First-principles data

formula & symmetry & case & method & remark & result \\
\hline
amorphous mixed oxide of indium, gallium and zinc in the atomic proportions 1:2:1 & - & O atom (bonded to 2 In and 2 Ga at 1.98 to 2.26 Å), defect-free quenched configuration #1 & LAK on r2SCAN geometries & such values missed their lab check; a learned potential made the glass & ¹⁷O QCC (C_Q) -2.37 MHz \\
Ta- and N-doped o-ZrO2 (Pca2₁), Ta on 12.5% of cation sites and N on 6.25% of anion sites & - & fully relaxed, one Zr28Ta4O60N4 special quasirandom structure (SQS), single-domain, x_1 along the long axis and x_3 along P, with P referenced to fluorite & r2SCAN+rVV10 & not checked against measurements & stress-form piezoelectric constant (e33) -1.48 C m⁻²; stress-form piezoelectric constant (e31) -2.02 C m⁻²; stress-form piezoelectric constant (e32) -1.95 C m⁻²; stress-form piezoelectric constant (e15) -0.36 C m⁻²; stress-form piezoelectric constant (e24) 0.81 C m⁻² \\
oxidative reaction between the HO2⁻ ion and the Ge–H bond of Ge(SiH3)2F–H (model cluster for SiGe) in aqueous medium & - & explicit solvation by 3 extra waters, 1 molar etchant, oxidation in more than one elementary step & r2SCAN-D4/SMD//B3LYP-D4 & this method missed its lab check; ωB97M-V's barriers for Ge and SiGe are far above those from measured etch rates & ΔG‡ at 25 °C (maximum rise in G from the reactants or any prior minimum) 71.6 kJ/mol; log10 of the reaction rate per bond in 1/s from the Eyring equation at 25 °C with 1 M etchant 0.3 \\
amorphous-phase InGaZnO4 & - & Zn atom (bonded to 4 O; 3.15 Å from the defect) at an O vacancy (charge 0; the missing O was bonded to 2 In, 1 Ga and 1 Zn; nearest metals In at 1.8 Å, Zn at 1.9 Å, Ga at 2.2 Å, In at 2.7 Å and Zn at 3.2 Å) & HSE06 on r2SCAN geometries & such values missed their lab check; a learned potential made the glass & ⁶⁷Zn quadrupolar coupling constant C_Q 23.5 MHz \\
Al1 As1 & F-43m & slip by 1/2[1-10] on the (111) plane, shuffle-type slip, both in-plane axes elongated by 2% & LDA on r2SCAN geometries & not checked against measurements & unstable SFE with both in-plane and out-of-plane relaxation 1011 mJ/m² \\
the bcc Mo(110) / about 10 Å of melt-quenched Ta / bcc Mo(110) junction & - & the lowest in energy of 2 small samples, listed from the bottom up, close-packed rows parallel & PBEsol + Landauer transport & the same calculation in r2SCAN missed its lab check on sharp joins of pure metals; a learned potential made the glass; the film has at least partly crystallized & resistance–area product (RA) 1.28 fΩ m²; mean probability of electron backscattering at the interface 60.5 %; conductance per area from the Landauer formula 0.4727 ×10¹⁵ S/m² \\
ordered Hf0.5Zr0.5O2 & Pc & hafnium-site vacancy next to hydrogen in an interstitial position, chemically ordered alloy, most stable configuration at every charge state & r²SCAN & not checked against measurements & trap level Et − Ev (3−/1−) 0.80 eV; shift per unit pressure of the (-1/-3) defect level measured from the valence band edge, ET − EV 6 meV/GPa; d(EC − ET)/dp, -1/-3 level 7 meV/GPa \\
CCCC* → 2 C2* on Al/Co-terminated CoAl(110) & - & - & optB88-vdW//rev-vdW-DF2 & not checked against measurements; the program warned about an electronic state & ΔE_rxn (species adsorbed separately) 0.23 eV \\
amorphous mixed oxide of indium, gallium and zinc in the atomic proportions 2:1:3 & - & O atom (bonded to 2 In and 1 Ga; 3.80 Å from the defect) at an O vacancy (charge +2; the missing O was bonded to 1 In, 1 Ga and 2 Zn; nearest metals Zn at 2.1 Å, Zn at 2.2 Å, In at 2.4 Å, Ga at 2.5 Å and In at 3.0 Å) & r²SCAN & not checked against measurements; a learned potential made the glass; without the cell's charged background, about 0.2 eV higher per unit of positive charge; with the core hole its sign may differ & initial-state ΔBE(O 1s) vs. the O mean in the defect-free film -0.27 eV; defect-induced initial-state shift in the O 1s binding energy of the same atom 0.01 eV \\
HBr adsorbed on the clean La2O3(0001) surface of the hexagonal phase & - & coverage 0.83 per nm², reacted: split into Br (on La) and H (on O), 1 Br-H bond opened & rev-vdW-DF2//r2SCAN+rVV10 & not checked against measurements; other products may be lower & reactive chemisorption energy, gas-phase reference (negative = exothermic) -1.82 eV \\
gaseous CFBrI & - & name: bromofluoroiodomethyl radical & binary-encounter-Bethe (BEB) theory on Hartree-Fock orbitals with an ωB97M-V threshold & not checked against measurements & total electron-impact ionization cross section at 10 eV 0.169 Å²; total electron-impact ionization cross section at 12 eV 0.736 Å²; total electron-impact ionization cross section at 15 eV 2.38 Å²; total electron-impact ionization cross section at 20 eV 4.89 Å²; total electron-impact ionization cross section at 30 eV 8.17 Å²; total electron-impact ionization cross section at 50 eV 10.6 Å² \\
reaction Ru(EtCp)(dmpd)* → Ru(CH3C(CH)CHC(CH2)CH3)(EtCp)* + H* on Ru(0001) precovered with 7.5 NH per nm² & - & 1.59 nm² cell, dmpd: 2,4-dimethylpentadienyl & harmonic transition-state theory on r2SCAN+rVV10//rev-vdW-DF2 & the same calculation in rev-vdW-DF2 missed its lab check on clean surfaces' barriers; any barrier to entering the layer is left out; may be too fast, as any rise to the separated fragments isn't counted & log10(sr) at 300 °C, with sr the reactive sticking coefficient without blocking by the layer 0.0 \\
gaseous Cu(acac)2 & - & name: bis(acetylacetonato)copper & B2GP-PLYP-D3(BJ)//ωB97X-D3(BJ) & not checked against measurements; a ground state's spin is unsure & IP_ad 7.93 eV \\
Ir(CH3C(O)CC(CH3)O)(CO)2(ads) → Ir(CO)2(ads) + CH3C(O)CC(CH3)O(ads) on Ir(211) & - & - & harmonic transition-state theory on r2SCAN+rVV10//rev-vdW-DF2 & the same calculation in rev-vdW-DF2 missed its lab check on barriers & log10 k_fwd (s⁻¹) at 200 °C 8.2; log10 k_fwd (s⁻¹) at 300 °C 9.0; log10 k_fwd (s⁻¹) at 400 °C 9.5; log10 kb (s⁻¹ per site, unit coverages) at 300 °C 3.4 \\
α-cristobalite SiO2(101) with 4.9 Q³ silanols/nm² & - & C atom (in C8H21HfO4; bonded to 2 H, O and C; C-O 1.42 Å, C-C 1.51 Å; one of 3 alike) of reacted Hf(OEt)4 (turned into C8H21HfO4 (with H from the slab, on O)), areal coverage of 0.61 per square nanometer & PBEsol ΔSCF on r2SCAN+rVV10 geometries & its lab check passed, but had no case like this; other products may be lower & C 1s binding energy (referenced to the vacuum level of the adsorbate-free surface, calibrated to one measured line) 291.31 eV \\
aqueous [Fe(NH2OH)(H2O)5]²⁺ & - & octahedral, quintet, ligand bound by 1 O on N, protonated at amine N; ligand, in any protonation state: hydroxylamine & ωB97M-V/SMD//B3LYP-D4 with 12 explicit outer waters & - & total IAO charge on the outer water molecules 0.51 e \\
nitrided SiO2 on the 4H-SiC{0001} faces & - & C atom (bonded to 4 Si at 1.85 to 2.00 Å; 2.0 Å from the defect's centre; 1.3 Å into the 4H-SiC from the interface at the Si face (0001) of 4H-SiC) at a Si dangling bond (backed by three C) (charge -1; 0.5 Å into the 4H-SiC from the interface at the Si face (0001) of 4H-SiC) in a stack & PBEsol ΔSCF on HSE06 geometries & atoms' shifts narrowly missed their lab check; one small model of the interface & change in the same atom's C 1s binding energy on introducing the defect -0.89 eV; C 1s chemical shift due to initial-state effects, relative to the same atom in the defect-free system -0.78 eV; C 1s ΔBE, final-state part (with defect minus without, same atom) -0.11 eV \\
polar orthorhombic (Pca21) ZrO2 with Y on 9.38% of the cation sites and V on 9.38% of the cation sites & - & stress-free, one quasi-random Zr26Y3V3O64 cell & GGA-PBEsol & the polar phase is strongly distorted; the cell is held, and may deform if free & mean static k value at fixed strain 39.0; εa at fixed strain (static, long axis) 32.1; constant-strain static dielectric constant, b-axis component 38.2; static dielectric constant along the polar c axis at fixed strain 46.8 \\
iPrOH adsorbed on bare TiN(100) & - & coverage 0.86 per nm², intact & rev-vdW-DF2 & - & minimum O-Ti distance between adsorbate O and surface Ti 2.28 Å \\
hydroxylated monoclinic HfO2 (-111) facet with 2.3 terminal OH and 2.3 μ-OH groups per nm² & - & C atom (in C13H17HfO; bonded to 3 C and Hf; one of 2 alike) of the adsorbed product of the step O-H* + Hf(MeCp)2Me(OMe) → O-Hf(MeCp)2(OMe)* + CH4, areal coverage of 0.76 per square nanometer & PBEsol ΔSCF on r2SCAN+rVV10 geometries & its lab check passed, but had no case like this; the product may have lower forms & C 1s binding energy (referenced to the vacuum level of the adsorbate-free surface, calibrated to one measured line) 289.99 eV \\
HBr/diamond(100)-(2×1) with one H on every dimer atom & - & molecular adsorbate, areal density 0.99 nm⁻² & rev-vdW-DF2//r2SCAN+rVV10 & not checked against measurements & adsorption energy, defined as E(adsorbate/surface) − E(surface) − E(free adsorbate) -0.14 eV \\
amorphous In-Zn oxide (In:Zn = 1:3) & - & Zn atom (bonded to 4 O; 3.79 Å from the defect) at interstitial H (charge -1; as a hydroxyl; nearest metals Zn at 2.2 Å, Zn at 2.4 Å, Zn at 2.4 Å, In at 2.6 Å and Zn at 2.7 Å) & LAK on r2SCAN geometries & such values missed their lab check; a learned potential made the glass; it may ionize in a larger cell; metals trap two of the electrons, and in HSE06 such forms are almost never as stable as charge +1; includes a lasting rearrangement of the glass & ⁶⁷Zn quadrupolar coupling constant C_Q 48.2 MHz \\
amorphous Ga-Zn oxide (Ga:Zn = 1:1) & - & Zn atom (bonded to 4 O; 3.54 Å from the defect) at an O vacancy holding two H (charge +2; as one H on metal and a hydroxyl; the missing O was bonded to 2 Ga and 1 Zn; nearest metals Ga at 1.7 Å, Ga at 2.1 Å, Zn at 2.2 Å, Zn at 3.3 Å and Zn at 3.5 Å) & r²SCAN & not checked against measurements; a learned potential made the glass; without the cell's charged background, about 0.2 eV higher per unit of positive charge; with the core hole its sign may differ & initial-state ΔBE(Zn 1s) vs. the Zn mean in the defect-free film -0.09 eV; defect-induced initial-state shift in the Zn 1s binding energy of the same atom 0.10 eV \\
gas-phase dissociative electron attachment e⁻ + GaMe2(NEt2) → GaMe2 + NEt2⁻ & - & - & B2GP-PLYP-D3(BJ)//ωB97X-D3(BJ) & not checked against measurements & thermodynamic energy threshold E_thr at 0 K 2.80 eV \\
diamond cubic Si & Fd-3m & Bi on Si's site next to C on Si's site, charge -1, atom: Bi with 3 Si at 2.65 to 2.66 Å and 1 C at 2.81 Å, part of the defect & HSE06 ΔSCF on r2SCAN geometries & such values missed their lab check, which had only other elements; one k-point can split like atoms by about 0.3 eV; the frozen core may make Bi's shifts too large & Bi 4f XPS chemical shift vs. Bi on the Si site (q = +1) -1.32 eV \\
zinc- and titanium-codoped wurtzite AlN, with 16.7% and 16.7% of cation sites occupied, respectively & - & (0001) film, -2% epitaxial strain, one Al32Zn8Ti8N48 SQS supercell, single-domain state & DFT-LDA & not checked against measurements & stress-form piezoelectric constant (e33) 1.25 C m⁻²; stress-form piezoelectric constant (e31) -0.72 C m⁻²; stress-form piezoelectric constant (e15) -0.41 C m⁻²; clamped-film piezoelectric coefficient e31,f -1.20 C m⁻² \\
Al3 Ru2 & I4/mmm & vacancies created by randomly removing Ru atoms, 3.0 defects per 100 lattice sites, i.e. 8% of the Ru sublattice & GGA-PBEsol & - & minimum interatomic distance r_min for Ru-Ru pairs 2.91 Å; smallest separation between any ruthenium atom and its nearest aluminum neighbour 2.45 Å; minimum interatomic distance r_min for Al-Al pairs 2.61 Å \\
thermally driven atomic layer deposition of RhSi on RhSi(011) (MnP prototype, b < a < c, Si termination) with the Rh(CH2CHCH2)(CO)2 half-cycle followed by the Si2H6 half-cycle & - & doses: 10 Pa for 2 s then 100 Pa for 10 s, with 5 s purges & a mean-field microkinetic model on optB88-vdW//rev-vdW-DF2 (worse than guessing on published processes) & this model missed its lab check; growth from the precursor alone may be false; the model has no sink for the precursor's carbon, so any that stays limits growth; a dose's limit may be the assumed depth at some temperatures & lowest deposition temperature within the ALD window, scanned from 50 to 400 °C 200 °C \\
wurtzite GaN & P63mc & manganese dopant on a gallium site, most stable configuration of each charge state & HSE & not checked against measurements & P_min (q = +1, EF at VBM), lowest principal value of the elastic dipole tensor Pij (P > 0 for expansion) -4.3 eV; second-largest principal value of the elastic dipole tensor Pij at q = +1 with the Fermi level at the valence band edge (positive sign for expansion) -0.8 eV; P_max(q = +1, EF = E_VBM), largest eigenvalue of the elastic dipole tensor (positive = expansion) 4.5 eV \\
Pd2 Si1 & P-62m & unsupported Ø 0.56 nm nanowire with [0001] axial orientation, made, modeled as a periodic Pd4Si2 cell of 6 atoms & r²SCAN & partly reconstructed from the ideal cut & electronic density of states at the Fermi energy, N(EF) 0.512 states/(eV atom) \\
ZrCl4 adsorbed on fluorinated anatase TiO2(101), with 5.2 terminal F and 5.2 bridging F per nm² & - & coverage 0.86 per nm², intact & ωB97M-V//r2SCAN+rVV10 & not checked against measurements & adsorption energy, defined as E(adsorbate/surface) − E(surface) − E(free adsorbate) -0.58 eV \\
aqueous oxidation of the Ge-Ge bond of GeH2(GeH3)-GeH3 (a cluster model of germanium) by peracetic acid with HF & - & 3 additional explicit water molecules, 1 M preassociated etchant, single-step oxidation & PBE0-D3(BJ)/SMD//B3LYP-D4 & this method missed its lab check; the change with temperature is unreliable; B3LYP-D4 and ωB97M-V disagree, so the saddle may be misplaced; ωB97M-V's barriers for Ge and SiGe are far above those from measured etch rates & log10 of the Eyring rate constant per bond (s⁻¹) at 80 °C and 1 M preassociated etchant -7.5 \\